Calculated properties

Calculations on VAg₃Se₄ [Pmn2₁] with HSE06 yield a calculated Eg^dir of 1.28 eV and a calculated Eg^SOC of 1.01 eV.

Calculations on YHfSb [I4/mmm] with r2SCAN (remark: the magnetic order is undecided) yield a largest atomic magnetic moment of 0.06 μB, a saturation magnetization of 0.04 T, a spin polarization ratio at the Fermi energy (absolute value) of 23 % and a ferromagnetic stabilization energy relative to the lowest competing magnetic order of 1 meV per magnetic atom.

With r2SCAN, we obtain for the (10-12) surface of Mg2PtGa [P63/mmc] a surface energy of 1.19 J m⁻².

Calculations on the Pt₃Ca₅ (101) surface [I4/mcm] with r2SCAN yield a vacuum work function of 2.72 eV.

With HSE06, we obtain for Hf₂CdHgO₆ [R3] a mean atomic volume of 13.4 Å³ per atom.

Calculations on vanadium(V) fluoride [P1] with r²SCAN+rVV10 yield a shear elastic modulus of 2 GPa and a modulus of elasticity of 5 GPa.

Calculations on the BiLa₄As₃ (001) surface [I4/mmm] with r²SCAN+rVV10 yield a surface energy of 0.73 J m⁻².

With r2SCAN, we obtain for the lithium niobate-type zinc metagermanate (101̄7) surface a surface energy of 1.33 J m⁻².